Q: What does r2SCAN give for an O atom (bonded to 1 Ga and 3 Zn; 3.92 Å from the defect) at interstitial H (charge -1; as H on metal; nearest metals Ga at 1.7 Å, In at 2.3 Å, Ga at 2.5 Å, Ga at 2.6 Å and Zn at 3.1 Å) in amorphous InGaZnO₄ quenched at 270 K/ps (remark: not checked against measurements; a learned potential made the glass; usually not the lowest form at this charge; without the cell's charged background, about 0.2 eV higher per unit of positive charge; with the core hole its sign may differ)?
A: The initial-state ΔBE(O 1s) vs. the O mean in the defect-free film is 0.23 eV and the O 1s binding energy shift in the initial-state approximation, relative to the same atom without the defect is -0.01 eV.